The etch step *Ga + *OH + HBr(g) → *Ga-Br + H2O(g) (HBr turning OH into H2O) on GaN(0001), with OH on three in four of the top Ga atoms and H2O on the rest (1.05 nm² cell) was studied in r2SCAN+rVV10 (remark: other bonds change too; the polar slab has an unscreened field; the surface is metastable, as it has a lower form), where its Ga-Br separation in the product between the intended bonding partners equals 4.01 angstrom.